Calculated properties

wurtzite AlN (space group P63mc), interstitial N next to interstitial N, charge -1, spin 1/2, about C1 symmetry
functional: PBEsol on HSE06 geometries
total aluminum spin population: 0.11 electrons
total nitrogen spin population: 0.89 electrons

a rearranged form of α-cristobalite SiO2(101) with NH2, after replacing 2.5 NH2 per nm² by F, 1.63 nm² cell
functional: r2SCAN+rVV10
remark: from a provisional projection; the surface is metastable, as it has a lower form
ICOHP(F-Si), mean for added F bonded to 1 Si: -8.99 eV
ICOBI_avg (F–Si) for added F with 1 F–Si bonds: 0.67